First-principles data

When BGa$_2$P$_3$ [Imm2, orthorhombic] (at 20 GPa) is calculated with PBEsol, the cell volume per atom is 15 A^3/atom.
When 1T-HfSe$_2$ [P-3m1, trigonal] (-0.75% biaxial strain in the (0001) plane) is calculated with r2SCAN+rVV10, the ΔE vs. the undeformed cell is 1.426 meV per atom and the mean in-plane stress σ$_∥$ (positive = tensile) is -1.156 GPa.
We ran HSE06@PBE on AlInO$_3$ [C2/m, monoclinic] and found that its calculated min. direct gap is 4.402 eV.
When ordered Zr$_{0.5}$Ti$_{0.5}$H [Pmmm, orthorhombic] (+1% biaxial strain in the (010) plane) is calculated with PBEsol, the electronic density of states near the Fermi level (within about 0.2 eV) is 0.574 states/eV per atom, the average electron speed at the Fermi level is 2.857 10⁵ m/s, the ΔE vs. the undeformed cell is 1.591 meV per atom and the mean in-plane stress σ$_∥$ (positive = tensile) is 2.297 GPa.
When wurtzite OZn [P6$_3$mc, hexagonal] (-2% uniaxial strain along [1-100]) is calculated with PW91, the conduction-band effective mass is 0.16 m_e. In the lab, unstrained OZn (P63mc) shows an electron mass of 0.24 m_e (298 K).
We ran PBE on Ge$_5$HfN$_8$ [Pm, monoclinic] and found that its static k value is 11.
When MoO$_6$V$_3$ [R3, rhombohedral] (+2.4% uniaxial strain along [0001]) is calculated with AM05, the largest atomic spin magnetic moment is 1.270 Bohr magnetons.
We ran PBE on Ag$_{10}$Al$_3$Cr$_2$ [Immm, orthorhombic] and found that its cell volume per atom is 17 A^3/atom.
When CdMg$_2$O$_4$Zn [P4/mmm, tetragonal] (at 6 GPa) is calculated with PET-MAD-S 1.6 (machine-learned potential) (remark: without LO-TO splitting), the top zone-centre optical mode is 612 cm⁻¹.
When N$_2$OSiTi [Cc, monoclinic] is calculated with SevenNet-l3i5 (machine-learned potential), the G$_H$ is 42.53 GPa, the isotropic Young's modulus in the Voigt–Reuss–Hill (VRH) scheme is 113.7 GPa, the Poisson's ratio (Hill) is 0.337, the longitudinal wave velocity of the polycrystalline aggregate is 7.912 km s⁻¹, the transverse wave speed c$_T$ in a polycrystalline solid is 3.923 km s⁻¹ and the elastic Debye temperature θ$_D$ is 538.6 K.
When a nanosheet of SeTeW (+1% uniaxial strain in its plane, at right angles to a shortest lattice vector) is calculated with HSE06, the calculated energy gap is 1.9 eV.
When Cd$_2$Pb$_2$SnTe$_5$ [R3m, rhombohedral] (+1.5% biaxial strain in the (0001) plane, other dimensions held) is calculated with PBEsol, the ΔE vs. the undeformed cell is 4.143 meV per atom and the mean in-plane stress σ$_∥$ (positive = tensile) is 1.519 GPa.